First-principles data

LaRh2SnP (space group P4/nmm) / r²SCAN (remark: metallic, and in good metals electrons carry most of the heat) / Pugh ratio (K/G) 2.34 / longitudinal sound velocity vL 4.89 km s⁻¹ / shear-wave speed cs 2.55 km s⁻¹ / mean acoustic wave velocity 2.86 km s⁻¹ / Debye temperature θD 315 K / minimum lattice contribution to the thermal conductivity 0.76 W/m·K
YAgGe (space group P-62m) / r²SCAN (remark: metallic, and in good metals electrons carry most of the heat) / Pugh ratio (K/G) 1.60 / longitudinal sound velocity vL 4.80 km s⁻¹ / shear-wave speed cs 2.80 km s⁻¹ / mean acoustic wave velocity 3.11 km s⁻¹ / Debye temperature θD 338 K / minimum lattice contribution to the thermal conductivity 0.77 W/m·K
SrPtGeO₆ (space group #163) / r²SCAN / Pugh ratio (K/G) 2.31 / longitudinal sound velocity vL 5.32 km s⁻¹ / shear-wave speed cs 2.79 km s⁻¹ / mean acoustic wave velocity 3.12 km s⁻¹ / Debye temperature θD 390 K / minimum lattice contribution to the thermal conductivity 1.1 W/m·K
LiZnPS₄ (space group #82) / r²SCAN / Pugh ratio (K/G) 2.00 / longitudinal sound velocity vL 4.68 km s⁻¹ / shear-wave speed cs 2.56 km s⁻¹ / mean acoustic wave velocity 2.86 km s⁻¹ / Debye temperature θD 307 K / minimum lattice contribution to the thermal conductivity 0.71 W/m·K
MnCo₄Ga₃ (space group #166) / r²SCAN (remark: metallic, and in good metals electrons carry most of the heat) / Pugh ratio (K/G) 2.13 / longitudinal sound velocity vL 5.56 km s⁻¹ / shear-wave speed cs 2.98 km s⁻¹ / mean acoustic wave velocity 3.33 km s⁻¹ / Debye temperature θD 437 K / minimum lattice contribution to the thermal conductivity 1.2 W/m·K
HgCdSe2 (space group R3m) / r2SCAN+rVV10 / Pugh ratio (K/G) 4.01 / longitudinal sound velocity vL 3.24 km s⁻¹ / shear-wave speed cs 1.40 km s⁻¹ / mean acoustic wave velocity 1.58 km s⁻¹ / Debye temperature θD 154 K / minimum lattice contribution to the thermal conductivity 0.36 W/m·K
HfNiIr2 (space group P4/mmm) / r²SCAN (remark: metallic, and in good metals electrons carry most of the heat) / Pugh ratio (K/G) 1.89 / longitudinal sound velocity vL 5.02 km s⁻¹ / shear-wave speed cs 2.80 km s⁻¹ / mean acoustic wave velocity 3.12 km s⁻¹ / Debye temperature θD 380 K / minimum lattice contribution to the thermal conductivity 0.99 W/m·K
Sr₂AuZn₄Ge₃ (space group #115) / r²SCAN (remark: metallic, and in good metals electrons carry most of the heat) / Pugh ratio (K/G) 2.19 / longitudinal sound velocity vL 3.95 km s⁻¹ / shear-wave speed cs 2.11 km s⁻¹ / mean acoustic wave velocity 2.35 km s⁻¹ / Debye temperature θD 257 K / minimum lattice contribution to the thermal conductivity 0.61 W/m·K
ZrAu₂Al₂ (space group #129) / r²SCAN (remark: metallic, and in good metals electrons carry most of the heat) / Pugh ratio (K/G) 3.54 / longitudinal sound velocity vL 4.36 km s⁻¹ / shear-wave speed cs 1.98 km s⁻¹ / mean acoustic wave velocity 2.23 km s⁻¹ / Debye temperature θD 252 K / minimum lattice contribution to the thermal conductivity 0.67 W/m·K
TaNb6Sn (space group Pm-3) / r²SCAN (remark: metallic, and in good metals electrons carry most of the heat) / Pugh ratio (K/G) 2.26 / longitudinal sound velocity vL 5.42 km s⁻¹ / shear-wave speed cs 2.86 km s⁻¹ / mean acoustic wave velocity 3.20 km s⁻¹ / Debye temperature θD 360 K / minimum lattice contribution to the thermal conductivity 0.89 W/m·K
LaYPd₅Ga₂ (space group #123) / r²SCAN (remark: metallic, and in good metals electrons carry most of the heat) / Pugh ratio (K/G) 3.25 / longitudinal sound velocity vL 4.22 km s⁻¹ / shear-wave speed cs 1.97 km s⁻¹ / mean acoustic wave velocity 2.22 km s⁻¹ / Debye temperature θD 250 K / minimum lattice contribution to the thermal conductivity 0.65 W/m·K
Ca3LaAs3 (space group P213) / r2SCAN+rVV10 / Pugh ratio (K/G) 1.63 / longitudinal sound velocity vL 4.68 km s⁻¹ / shear-wave speed cs 2.72 km s⁻¹ / mean acoustic wave velocity 3.02 km s⁻¹ / Debye temperature θD 303 K / minimum lattice contribution to the thermal conductivity 0.64 W/m·K